{"formula": "Ti₅Si₄", "sg": "P4₁2₁2, #92", "case": "germanium substituting for silicon (site 2 of 2), 1 in 16", "xc": "GGA-PBEsol", "electronic density of states near the Fermi level (within about 0.4 eV) [states/eV per atom]": 0.627}